First-principles data

Formula  Symmetry  Theory  Result
CN3O3Sc8  R-3m, No. 166  DFT (r2SCAN)  states at the Fermi level per eV per atom of its element (Sc 3d) 0.52; states at the Fermi level per eV per atom of its element (C 2p) 0.012; states at the Fermi level per eV per atom of its element (O 2p) 0.043; states at the Fermi level per eV per atom of its element (N 2p) 0.042
Y4Ni3Ga  Pmm2  DFT (r2SCAN)  states at the Fermi level per eV per atom of its element (Y 4d) 0.69; states at the Fermi level per eV per atom of its element (Ni 3d) 0.29; states at the Fermi level per eV per atom of its element (Ga 4s) 0.021; states at the Fermi level per eV per atom of its element (Ga 4p) 0.53
Hf3Pd4P4  Pm  DFT (r2SCAN)  states at the Fermi level per eV per atom of its element (Hf 5d) 0.15; states at the Fermi level per eV per atom of its element (Pd 4d) 0.058; states at the Fermi level per eV per atom of its element (P 3p) 0.055
O3SnTa  C2, No. 5  DFT (r2SCAN)  states at the Fermi level per eV per atom of its element (Sn 5s) 0.00; states at the Fermi level per eV per atom of its element (Sn 5p) 0.040; states at the Fermi level per eV per atom of its element (Ta 5d) 0.001; states at the Fermi level per eV per atom of its element (O 2p) 0.001
LaZnGeO  P4/nmm  DFT (r2SCAN)  states at the Fermi level per eV per atom of its element (La 5d) 0.12; states at the Fermi level per eV per atom of its element (La 4f) 0.044; states at the Fermi level per eV per atom of its element (Zn 3d) 0.027; states at the Fermi level per eV per atom of its element (Ge 4s) 0.010; states at the Fermi level per eV per atom of its element (Ge 4p) 0.89; states at the Fermi level per eV per atom of its element (O 2p) 0.038
MoNi4Cu2  Cmmm  DFT (r2SCAN)  states at the Fermi level per eV per atom of its element (Mo 4d) 0.80; states at the Fermi level per eV per atom of its element (Ni 3d) 0.78; states at the Fermi level per eV per atom of its element (Cu 3d) 0.17
NiPtRhTi  Pmmm, No. 47  DFT (r2SCAN)  states at the Fermi level per eV per atom of its element (Ti 3d) 0.18; states at the Fermi level per eV per atom of its element (Ni 3d) 0.53; states at the Fermi level per eV per atom of its element (Rh 4d) 0.37; states at the Fermi level per eV per atom of its element (Pt 5d) 0.22
IrLa4Sn  C2/c, No. 15  DFT (r2SCAN)  states at the Fermi level per eV per atom of its element (La 5d) 0.87; states at the Fermi level per eV per atom of its element (La 4f) 0.10; states at the Fermi level per eV per atom of its element (Ir 5d) 0.15; states at the Fermi level per eV per atom of its element (Sn 5s) 0.022; states at the Fermi level per eV per atom of its element (Sn 5p) 0.25
Sc2Pd3Cu2  C2/m  DFT (r2SCAN)  states at the Fermi level per eV per atom of its element (Sc 3d) 0.71; states at the Fermi level per eV per atom of its element (Pd 4d) 0.14; states at the Fermi level per eV per atom of its element (Cu 3d) 0.079
AsH2PuRu  Cmcm, No. 63  DFT (r2SCAN)  states at the Fermi level per eV per atom of its element (Pu 6d) 0.19; states at the Fermi level per eV per atom of its element (Pu 5f) 1.54; states at the Fermi level per eV per atom of its element (Ru 4d) 0.52; states at the Fermi level per eV per atom of its element (As 4s) 0.022; states at the Fermi level per eV per atom of its element (As 4p) 0.22; states at the Fermi level per eV per atom of its element (H 1s) 0.014
InPtRhZr  I-4m2, No. 119  DFT (r2SCAN)  states at the Fermi level per eV per atom of its element (Zr 4d) 0.19; states at the Fermi level per eV per atom of its element (Rh 4d) 0.20; states at the Fermi level per eV per atom of its element (Pt 5d) 0.11; states at the Fermi level per eV per atom of its element (In 5s) 0.004; states at the Fermi level per eV per atom of its element (In 5p) 0.13
Ca2Pt2In3Ga  Cm  DFT (r2SCAN)  states at the Fermi level per eV per atom of its element (Ca 3d) 0.29; states at the Fermi level per eV per atom of its element (Pt 5d) 0.19; states at the Fermi level per eV per atom of its element (In 5s) 0.053; states at the Fermi level per eV per atom of its element (In 5p) 0.42; states at the Fermi level per eV per atom of its element (Ga 4s) 0.052; states at the Fermi level per eV per atom of its element (Ga 4p) 0.41
Co3PdSc4  P4/mmm, No. 123  DFT (r2SCAN)  states at the Fermi level per eV per atom of its element (Sc 3d) 0.33; states at the Fermi level per eV per atom of its element (Co 3d) 0.14; states at the Fermi level per eV per atom of its element (Pd 4d) 0.069
FeNbNi2  I4/mmm, No. 139  DFT (r2SCAN)  states at the Fermi level per eV per atom of its element (Nb 4d) 0.62; states at the Fermi level per eV per atom of its element (Fe 3d) 0.62; states at the Fermi level per eV per atom of its element (Ni 3d) 0.49
Al2In3Sr3  Cmcm, No. 63  DFT (r2SCAN)  states at the Fermi level per eV per atom of its element (Sr 4d) 0.26; states at the Fermi level per eV per atom of its element (In 5s) 0.029; states at the Fermi level per eV per atom of its element (In 5p) 0.30; states at the Fermi level per eV per atom of its element (Al 3p) 0.18
Ca3Zn8Ga  R3m  DFT (r2SCAN)  states at the Fermi level per eV per atom of its element (Ca 3d) 0.54; states at the Fermi level per eV per atom of its element (Zn 3d) 0.008; states at the Fermi level per eV per atom of its element (Ga 4s) 0.076; states at the Fermi level per eV per atom of its element (Ga 4p) 0.39
Ag4Au3Ga  Immm, No. 71  DFT (r2SCAN)  states at the Fermi level per eV per atom of its element (Ag 4d) 0.049; states at the Fermi level per eV per atom of its element (Au 5d) 0.083; states at the Fermi level per eV per atom of its element (Ga 4s) 0.14; states at the Fermi level per eV per atom of its element (Ga 4p) 0.53
RbCuPuTe2Se  P21/m  r2SCAN+rVV10  states at the Fermi level per eV per atom of its element (Cu 3d) 0.21; states at the Fermi level per eV per atom of its element (Pu 6d) 0.072; states at the Fermi level per eV per atom of its element (Pu 5f) 1.50; states at the Fermi level per eV per atom of its element (Te 5s) 0.004; states at the Fermi level per eV per atom of its element (Te 5p) 0.26; states at the Fermi level per eV per atom of its element (Se 4p) 0.053
ScAl2  P63/mmc  DFT (r2SCAN)  states at the Fermi level per eV per atom of its element (Sc 3d) 0.95; states at the Fermi level per eV per atom of its element (Al 3p) 0.19
C3Sc2Si3V4  C2/c, No. 15  DFT (r2SCAN)  states at the Fermi level per eV per atom of its element (Sc 3d) 0.48; states at the Fermi level per eV per atom of its element (V 3d) 1.30; states at the Fermi level per eV per atom of its element (Si 3p) 0.14; states at the Fermi level per eV per atom of its element (C 2p) 0.079
Ni4Pd3Pt2  C2/m, No. 12  DFT (r2SCAN)  states at the Fermi level per eV per atom of its element (Ni 3d) 1.06; states at the Fermi level per eV per atom of its element (Pd 4d) 0.50; states at the Fermi level per eV per atom of its element (Pt 5d) 0.46
Cu5Ge2Mn  P4/mmm, No. 123  DFT (r2SCAN)  states at the Fermi level per eV per atom of its element (Mn 3d) 0.50; states at the Fermi level per eV per atom of its element (Cu 3d) 0.087; states at the Fermi level per eV per atom of its element (Ge 4s) 0.071; states at the Fermi level per eV per atom of its element (Ge 4p) 0.28
AlAu2CaIn  P4/nmm, No. 129  DFT (r2SCAN)  states at the Fermi level per eV per atom of its element (Ca 3d) 0.41; states at the Fermi level per eV per atom of its element (Au 5d) 0.084; states at the Fermi level per eV per atom of its element (In 5s) 0.052; states at the Fermi level per eV per atom of its element (In 5p) 0.45; states at the Fermi level per eV per atom of its element (Al 3p) 0.53
Sc4NS3  Cmmm  DFT (r2SCAN)  states at the Fermi level per eV per atom of its element (Sc 3d) 0.65; states at the Fermi level per eV per atom of its element (N 2p) 0.042; states at the Fermi level per eV per atom of its element (S 3p) 0.062
Sr8AsN4  C2/m  r2SCAN+rVV10  states at the Fermi level per eV per atom of its element (Sr 4d) 0.090; states at the Fermi level per eV per atom of its element (As 4s) 0.014; states at the Fermi level per eV per atom of its element (As 4p) 0.21; states at the Fermi level per eV per atom of its element (N 2p) 0.048
YRuAl  Pnma  DFT (r2SCAN)  states at the Fermi level per eV per atom of its element (Y 4d) 0.51; states at the Fermi level per eV per atom of its element (Ru 4d) 0.67; states at the Fermi level per eV per atom of its element (Al 3p) 0.50
Au2Ce3Ru2Si4  Immm, No. 71  DFT (r2SCAN)  states at the Fermi level per eV per atom of its element (Ce 5d) 0.59; states at the Fermi level per eV per atom of its element (Ce 4f) 0.83; states at the Fermi level per eV per atom of its element (Ru 4d) 0.32; states at the Fermi level per eV per atom of its element (Au 5d) 0.071; states at the Fermi level per eV per atom of its element (Si 3p) 0.19
Sb4Sc3Ti  Cmmm, No. 65  DFT (r2SCAN)  states at the Fermi level per eV per atom of its element (Sc 3d) 0.19; states at the Fermi level per eV per atom of its element (Ti 3d) 1.23; states at the Fermi level per eV per atom of its element (Sb 5s) 0.002; states at the Fermi level per eV per atom of its element (Sb 5p) 0.063
RhPd5Pt4  C2/m  DFT (r2SCAN)  states at the Fermi level per eV per atom of its element (Rh 4d) 1.55; states at the Fermi level per eV per atom of its element (Pd 4d) 1.20; states at the Fermi level per eV per atom of its element (Pt 5d) 1.32
CuFeMnS4  P4122, No. 91  DFT (r2SCAN)  states at the Fermi level per eV per atom of its element (Cu 3d) 0.050; states at the Fermi level per eV per atom of its element (Mn 3d) 0.044; states at the Fermi level per eV per atom of its element (Fe 3d) 0.16; states at the Fermi level per eV per atom of its element (S 3p) 0.048
Au6Pd2Sn  P42/mnm, No. 136  DFT (r2SCAN)  states at the Fermi level per eV per atom of its element (Pd 4d) 0.30; states at the Fermi level per eV per atom of its element (Au 5d) 0.11; states at the Fermi level per eV per atom of its element (Sn 5s) 0.10; states at the Fermi level per eV per atom of its element (Sn 5p) 0.62
In4ScTi2  I4/mmm, No. 139  DFT (r2SCAN)  states at the Fermi level per eV per atom of its element (Sc 3d) 0.76; states at the Fermi level per eV per atom of its element (Ti 3d) 1.13; states at the Fermi level per eV per atom of its element (In 5s) 0.019; states at the Fermi level per eV per atom of its element (In 5p) 0.18